otherwise clean Si(001)-2×1 with one C atom in the nearest top site of the same kind that isn't bonded to the site, reaction SiH2Cl* → SiH2* + Cl* (decomposition of an adsorbed fragment; the group's Cl moves to a surface Si atom that is three or more bonds from its site, and its Si atom bonds to a surface Si atom that is two bonds from its site) at the two atoms of one dimer (Si-SiH2Cl and Si-Cl), surface cell area 2.36 nm² by RPBE//r2SCAN+rVV10 (remark: not checked against measurements) → reaction energy into the product at the optimal site identified -0.57 eV
W (Im-3m), fluorine displaced off-center from the tungsten lattice site by LAK + defect scattering theory (remark: spin-orbit coupling would change it) → dilute-limit defect resistivity per at.% 19.9 μΩ cm per at.%
near-interfacial V_O in an amorphous HfO2/InGa3Zn2O8 bilayer, both layers amorphous, 2.0 Å into the amorphous HfO2 from interface 2, total charge +2, reaction: H in the O vacancy + H on a nearby anion → the vacancy + H2 by HSE06 + transition-state theory with a kT/h prefactor (remark: one path at one site in one model; the reactants have a lower arrangement; not checked against measurements) → log10 of the zero-point-energy-corrected forward reaction frequency in Hz (s⁻¹) at 125 °C 2.3, log10 of the zero-point-energy-corrected forward reaction frequency in Hz (s⁻¹) at 400 °C 6.9
In-Zn-O in the amorphous phase (In:Zn at. ratio 1:3), mean spectrum of 32 random O atoms, pristine, broadened by 1 eV, energies aligned to the experimental peak of ZnO by r2SCAN with a full core hole (remark: such values missed their lab check; a learned potential made the glass) → O K-edge absorption onset at a cross section of 0.25 Mb 531.83 eV, centre of gravity of the oxygen K-edge X-ray absorption spectrum over 528–548 eV 538.49 eV, oxygen K-shell absorption peak energy Ep (only peak) 534.4 eV
gas-phase dissociative ionization e⁻ + InF3(SMe2) → InF3 + Me2S⁺ + 2 e⁻ by B2GP-PLYP-D3(BJ)//ωB97X-D3(BJ) (remark: not checked against measurements) → thermodynamic threshold energy at 0 K 9.90 eV
In-Ga-Zn oxide (amorphous, 4:1:1 metal atomic ratio), In atom (bonded to 6 O; 3.95 Å from the defect) at interstitial H (charge -1; as H on metal; nearest metals In at 1.9 Å, Zn at 2.0 Å, In at 2.0 Å, Ga at 3.2 Å and In at 3.5 Å) by LAK on r2SCAN geometries (remark: such values missed their lab check, which had only other elements; a learned potential made the glass; usually not the lowest form at this charge) → C_Q(¹¹⁵In) 172 MHz
wurtzite AlN with 16.7% Mg and 16.7% Zr on the cation sublattice, (0001)-oriented film at -2% biaxial strain, single Al32Mg8Zr8N48 special quasirandom structure, monodomain by DFT-r2SCAN (remark: not checked against measurements) → e33 1.74 C m⁻², e31 -0.73 C m⁻², e15 -0.46 C m⁻², substrate-clamped piezoelectric coefficient (e31,f) -1.47 C m⁻²
the gas-phase reaction GeMe(OH)3 → Ge(OH)3 + Me by a collision-limit estimate on r2SCAN-D4//PBE0-D3(BJ) (remark: not checked against measurements) → log10 of the upper limit to the high-pressure-limit rate constant (s⁻¹) at 200 °C -15.7, log10 of the upper limit to the high-pressure-limit rate constant (s⁻¹) at 300 °C -9.7, log10 of the upper limit to the high-pressure-limit rate constant (s⁻¹) at 400 °C -5.5
intermediate in the aqueous oxidation of the Si-Ge bond of SiH(GeH3)(SiH3)-GeH3 (a cluster model of SiGe) by H2O2, 3 further explicit waters, etchant at 1 mol/L, multistep oxidation; at this point: adduct by ωB97M-V/SMD//B3LYP-D4 → Wiberg index of the scissile Si–Ge bond to the leaving group 0.93, intrinsic atomic orbital partial charge on the central silicon atom 0.38 e, intrinsic atomic orbital (IAO) charge of the departing germanium 0.19 e, Wiberg bond index (WBI) for the new Si-O bond 0.33
a-InGaZnO4 at a low density of 5.24 g/cm³, O atom (bonded to 1 In, 1 Ga and 2 Zn; 3.46 Å from the defect) at an O vacancy holding one H (charge -1; as H on metal; the missing O was bonded to 1 In, 1 Ga and 1 Zn; nearest metals Zn at 1.5 Å, Ga at 1.9 Å, In at 2.2 Å, Zn at 2.7 Å and In at 3.1 Å) by DFT-r2SCAN (remark: such values missed their lab check; a learned potential made the glass; metals trap two of the electrons, and in HSE06 such forms are almost never as stable as charge +1) → oxygen-17 quadrupolar coupling C_Q 2.91 MHz, asymmetry parameter η of the electric field gradient tensor 0.25
Ge (Fd-3m), slip by 1/2[1-10] on (111), in the glide set by DFT-r2SCAN (remark: not checked against measurements) → unstable stacking fault energy γ_usf with in-plane relaxation also allowed 1661 mJ/m², u_max/u_slip on the γ-line, relaxed both normal to the plane and sideways 0.25
B-Ta2O5 (C2/c), Re incorporated on the Ta sublattice by DFT-HSE06 → dNN(Re–O) at q = +2 1.72 Å, displacement of Re from the lattice site in charge state +2 0.06 Å, dNN(Re–O) at q = +1 1.71 Å, displacement of Re from the lattice site in charge state +1 0.07 Å, dNN(Re–O) at q = 0 1.80 Å, displacement of Re from the lattice site in charge state 0 0.10 Å
HgCs (P-1), r2SCAN-optimized geometry with lattice parameters a < b < c by LAK → Fermi velocity averaged over the Fermi surface 3.30 ×10⁵ m/s
Ga2NiCa (Cmcm), r2SCAN-optimized geometry with lattice parameters a < c < b by PBEsol + Boltzmann transport with a constant mean free path (remark: the same calculation in r2SCAN missed its lab check) → weak-field ordinary Hall coefficient at 295 K with the magnetic field along the a axis -0.288 ×10⁻¹⁰ m³/C, low-field ordinary Hall constant at 295 K for a field applied along the b direction (positive if hole-like) 2.70 ×10⁻¹⁰ m³/C, initial slope dρ_H/dB of the ordinary Hall resistivity at 295 K for B ∥ c (negative if electron-like) -0.782 ×10⁻¹⁰ m³/C, 295 K ordinary Hall coeff. (low field, avg. over directions, − for electrons, + for holes) 0.544 ×10⁻¹⁰ m³/C
antipolar orthorhombic (Pbca) Hf0.5Zr0.5O2 with Sc on 12.5% of the cation sites and Ta on 12.5% of the cation sites, stress-free, one quasi-random Hf12Zr12Sc4Ta4O64 cell by DFT-PBEsol (remark: not checked against measurements) → short lattice constant of the pseudocubic cell 4.978 Å, bpc (apc ≤ bpc ≤ cpc) 5.038 Å, maximum pseudocubic lattice parameter 5.206 Å
S out-diffusion at the Al-terminated θ-CuAl2(001) surface, 1.4 S atoms/nm², from its most stable site 2.15 to 5 Å deep to that on the surface by RPBE on rescaled rev-vdW-DF2 geometries (remark: not checked against measurements) → overall activation energy (no ZPE) 0.54 eV